DFT results

baddeleyite-type hafnium dioxide, (Ta_Hf + H_i) complex, charge 0, C1 symmetry, local vibrational mode: the 3rd highest of 3 by PBEsol at r2SCAN's lattice => harmonic frequency 971 cm^-1
otherwise chlorine-saturated 2×1 silicon (001) surface, band of the bend of SeH bonded to Si (one mode per cell) at the reacting site after the step H2Se(g) → SeH* + H* (at the two atoms of one dimer (bare Si and bare Si)), cell area 2.4 nm² by rev-vdW-DF2 (remark: the product may have lower forms) => harmonic vibrational frequency 651 cm^-1
2×1-reconstructed (100) face of germanium with each row consisting of identically oriented OH–Ge–Ge–H dimers, band of the Ge-H stretch of GeH bonded to three Ge (3 modes per cell) at the reacting site after the step O-H* + HfCl4 → O-HfCl3* + HCl, cell area 1.3 nm² by rev-vdW-DF2 (remark: the product may have lower forms) => intensity-weighted average harmonic wavenumber 2007 cm^-1
gaseous CuClBr⁺, singlet, rearranged, cation of: bromochlorocopper by ωB97X-D3(BJ) => harmonic frequency ω_1 (of 3 modes, lowest first) 33 cm^-1, harmonic frequency ω_2 (of 3 modes, lowest first) 266 cm^-1, harmonic frequency ω_3 (of 3 modes, lowest first) 443 cm^-1
4H-carborundum in P6_3mc, #186, (C_Si + H_i) complex, 4H polytype, charge 0, Cs symmetry, local vibrational mode: the highest of 5, mainly a stretch of C-H by PBEsol at r2SCAN's lattice (remark: rough, as the stretch pulls hard on its neighbours) => harmonic frequency 2670 cm^-1
clean Cu(111), band of the bend of CH bonded to two C (mixed with the bend of CH bonded to two C and Cu; the 6th highest in wavenumber of 8 such; one mode per cell) at the reacting site after the step aniline → NHPh* + H* (aniline dissociates at a bond to H), cell area 0.9 nm² by GGA-PBEsol (remark: such values missed their lab check in r2SCAN+rVV10; the product may have lower forms) => harmonic vibrational frequency 837 cm^-1
beta-trisilicon tetranitride, (C_Si + C_Si) complex, charge -2, Cs symmetry, local vibrational mode: the 3rd highest of 3 found about its light atoms, in a phonon gap by RPBE at r2SCAN's lattice (remark: its lab check passed, but had no case like this; further local modes may be missing; may lie within the host's longitudinal optical band) => vibrational wavenumber in the harmonic approximation using a cell with 84 sites and a single k point 751 cm^-1
alpha-quartz silicon(IV) oxide, (B_Si + B_Si) complex, charge -1, C1 symmetry, local vibrational mode: the highest of 3, in a phonon gap by r²SCAN (remark: its lab check passed, but had no case like this) => harmonic frequency 932 cm^-1, harmonic frequency with both ¹¹B atoms of the defect replaced by ¹⁰B 953 cm^-1, harmonic frequency with ³⁰Si replacing ²⁸Si at a nearby Si site 928 cm^-1
tetragonal hafnium(IV) silicate in I4_1/amd, #141, (B_Si + F_O) complex, charge 0, Cs symmetry, local vibrational mode: the highest of 3 by PBEsol at r2SCAN's lattice (remark: its lab check passed, but had no case like this) => harmonic frequency 1200 cm^-1
zinc-blende gallium monophosphide in F-43m, #216, (Zn_Ga + H_i) complex, charge 0, C3v symmetry, local vibrational mode: the highest of 4, mainly a stretch of P-H by PBEsol at r2SCAN's lattice => vibrational wavenumber in the harmonic approximation using a cell with 64 sites and a single k point 2343 cm^-1
gaseous ZrClI, name: chloroiodozirconium by ωB97X-D3(BJ) => harmonic frequency ω_1 (of 3 modes, lowest first) 35 cm^-1, harmonic frequency ω_2 (of 3 modes, lowest first) 226 cm^-1, harmonic frequency ω_3 (of 3 modes, lowest first) 393 cm^-1
hydroxylated wurtzite ZnO(0001), with 5.6 bridging OH per nm², gain peak (mostly the O-H stretch of OH bonded to three Zn) in the infrared difference spectrum (after less before, reacting groups only, field normal to the surface, 20 cm-1 line width) of the step O-H* + MoO2Cl2 → O-MoO2Cl* + HCl, 1.1 nm² cell by r2SCAN+rVV10 (remark: such values missed their lab check in r2SCAN+rVV10; the slab has an unscreened polarization field; the product may have lower forms) => harmonic vibrational frequency 3785 cm^-1